First-principles data

compound	symmetry	functional	remark	computed bandgap [eV]
monoclinic Na4Li2W3O12	C2/c	r²SCAN	-	4.33
monoclinic Si2OCl2	C2/m	HSE06	-	1.75
Li4SbBr	I41/a	r²SCAN+rVV10	-	2.12
trigonal LaAgCdP2	P3m1	HSE06	-	1.17
L10 PtZn	-	r²SCAN+rVV10	-	0.00
monoclinic NdSBr	P2_1/c	HSE06	4f levels left out	3.53
LaCuZnP2	P3m1	PBE	-	0.15
monoclinic KAu(SO4)2	C2/c	G0W0 with spin-orbit coupling	-	4.19
orthorhombic YMoSbO6	Pca2_1	PBEsol	-	1.80
monoclinic NiGeS	Cc	HSE06	-	1.68
rhombohedral SrGaH5	R32	r²SCAN	-	3.27
pyrochlore yttrium digermanate	Fd-3m	DD-r²SCANH with spin-orbit coupling	-	6.39